First-principles data

[r2SCAN molecular dynamics] clean W(110) + 4.7 H/nm², recoil ejection of W from the surface, 0 K, 0.85 nm² cell, one trajectory: W kicked outward along the normal with 11.54 eV, 10 W-W and 2 W-H bonds to the surface, 1.11 Å below the topmost atom: maximum attractive force on the departing W atom = 3.92 eV/Å, height of the W atom above its initial position when the force peaks = 1.82 Å, outgoing angle θ_out measured from the normal as the W gets clear of the surface = 32 °, tangential kinetic energy of the tungsten atom as it breaks free of the surface = 0.20 eV, instantaneous kinetic energy of the substrate atoms as the W breaks clear = 0.55 eV, largest displacement of any substrate atom when the tungsten atom breaks free of the surface = 0.34 Å